crystal & symmetry & case & functional & result \\
\hline
hexagonal Ti6TaSiC4 & P-6m2 & - & PET-MAD-S 1.6 (machine-learned potential) & c44 62.28 GPa; Poisson's ratio νH in the Hill approximation 0.300; speed of sound (longitudinal, polycrystalline) 6.868 km/s; vt (polycrystal) 3.672 km/s; elastic Debye temperature θD 525.4 K \\
rhombohedral K3AuSe2 & R-3c & - & HSE06 & computed bandgap energy 3.06 eV \\
trigonal CaMg2AsBi & P3m1 & - & PBEsol & conduction-band effective mass 0.08 m_e \\
tetragonal MgZn2S2Se & I-4m2 & sheared by +0.75% between the [110] and [001] axes & PET-MAD-S 1.6 (machine-learned potential) & lattice thermal conductivity at 300 K, averaged over x, y and z 13.48 W m-1 K-1; κ_lat ⊥ c at 300 K 14.79 W m-1 K-1; mean κ_lat of the monoisotopic crystal at T = 300 K 14.01 W m-1 K-1 \\